Computed values

formula; space group; system; theory; enthalpy referenced to the diamond-type (A4) structure [meV/atom]
germanium (Ge); R-3; at a pressure of 8 GPa; Tersoff (force field); 217.8